Calculated properties

According to r2SCAN, Cr at the Mo(110)/β-Si3N4(0001) coincidence interface (most favorable segregation site, 1 solute per 1.05 nm², supercell with 15:2 surface cells, rotation angle 19.5°, in-plane strains in Si3N4 of 3.6% and 1.5%) (remark: an idealized interface, with no sites tried inside the Si3N4) has a solute-to-nearest-N distance for the Cr solute of 2.12 Å, a solute-to-nearest-Mo distance for the Cr solute of 2.63 Å, a solute-to-nearest-Si distance for the Cr solute of 2.68 Å, a Cr solute charge from Bader analysis of 0.58 e, a Hirshfeld magnetic moment of the Cr solute of 2.61 Bohr magnetons and a V_Voronoi of the Cr solute of 14.4 Å3.